First-principles data

| Compound | Symmetry | Case | Functional | Remark | Result |
|---|---|---|---|---|---|
| BaCd2S3 | Cmmm | - | DFT (PBEsol) | - | maximum first-shell Ba–neighbour separation r_max 3.330 Å |
| rhombohedral AlGa2InO6 | R3, No. 146 | - | DFT (PBE) | - | ΔEf -2.01 eV per atom |
| trigonal TaBi2Se3 | P3m1, No. 156 | - | DFT (PBE) | doubtful: it includes the strain energy of another functional's geometry | ΔEf -0.22 eV per atom |
| tetragonal AlScY2O6 | P4/mmm, No. 123 | - | DFT (PBEsol) | - | cell volume per atom 11.2 Å³ per atom |
| trigonal Ti2ZrN3 | P-3m1, No. 164 | ε_[0001] = +0.75%, uniaxial | PET-OMAD-S (machine-learned potential) | - | E(ε) − E(0) 0.460 meV per atom; uniaxial tensile stress (negative in compression) 2.009 GPa |
| GeSiO4 | Cmmm | +1.6% uniaxial strain along [100] | DFT (PBEsol) | - | cell volume per atom 8.7 Å³ per atom |
| Si3H | P-3m1 | +1% biaxial strain in the (0001) plane | rev-vdW-DF2 | - | calculated bandgap energy 0.86 eV |
| tetragonal Ti4CaSrBa2O12 | I4/mmm, No. 139 | -1% (110) biaxial strain | DFT (PBEsol) | - | lattice constant a 7.854 Å; cell length c 7.754 Å; mass per unit volume 5.457 g cm⁻³; average nearest-neighbour interatomic distance 2.103 Å; shortest Ca–neighbor distance in the first coordination shell 2.676 Å; maximum first-shell Ca–neighbour separation r_max 2.899 Å |